Computed values

ordered MoAs₀.₅P₀.₅ (Pmm2, #25)
functional: rSCAN
remark: doubtful: it includes the strain energy of another functional's geometry
formation enthalpy: -0.50 eV/atom

ZrGe₂ (P6₂22, #180)
functional: HSE06
remark: doubtful: it includes the strain energy of another functional's geometry
formation enthalpy: -0.56 eV/atom

Cu₃KRb₂Sb₂ (R3̄m, #166)
functional: r2SCAN
formation enthalpy: -0.27 eV/atom

C₄H₅BrClN₃ (P1̄, #2)
functional: rVV10
formation enthalpy: -0.23 eV/atom